First-principles data

Crystal; Functional; Shortest interfacial C–W bond, adsorbate C to surface W [Å]; Shortest interfacial H–W bond, adsorbate H to surface W [Å]; d_max(C-H) within the adsorbate [Å]; r(C–C) within the adsorbate [Å]
C2H5 adsorbed on the W (110) facet; rev-vdW-DF2; 2.27; 2.07; 1.16; 1.52